At the PBEsol+DMFT level, the Ru-Al compound RuAl2 in I4/mmm shows a largest lasting moment of a d shell in the paramagnet of 0.043 μB, a largest instantaneous moment of a d shell of 1.383 μB and a mass enhancement of the quasiparticles of 1.091.

According to MS2, In6P3AsSb2 in P3m1 has a theoretical band gap of 0.00 eV.